First-principles data

Formula & Space group & Case & Theory & Result \\
\hline
ThCu$_3$ & P6$_3$/mmc & - & r²SCAN & mean atomic volume 17.8 Å³/atom \\
GdAuGa$_2$ & Cmcm & neutral gold vacancy (V$_\text{Au}$), Au-rich conditions & r²SCAN & defect formation enthalpy ΔH$_f$ 1.85 eV \\
CaZn$_2$Al$_2$ (100) & I4/mmm & - & r²SCAN & E$_{vac}$ − E$_F$ 4.03 eV \\
SrMg2Rh & Cmcm & - & r²SCAN & mean atomic volume 24.5 Å³/atom \\